[LAK] CrSeI in P2_1/m, #11, S_Se, substituted fraction x = 1/8 (remark: doubtful: it includes the strain energy of another functional's geometry): substitutional energy = -0.3 eV